Simulation summary

[r²SCAN+rVV10 with HSE06 band edges] triclinic AlBa2Se5Y (P-1), Cr(Y) (remark: further charges may be stable): number of unpaired electrons per defect of charge +1 = 2, number of unpaired electrons per defect of charge 0 = 3, number of unpaired electrons per defect of charge -1 = 4
[r²SCAN with HSE06 band edges] orthorhombic disodium triselenide (Na2Se3) (Pnma), Sb(Se), crystallographic site 4c, frac. coords. [0.38, 0.25, 0.2]: number of unpaired electrons per defect of charge +1 = 0.00, number of unpaired electrons per defect of charge 0 = 1, number of unpaired electrons per defect of charge -1 = 0.00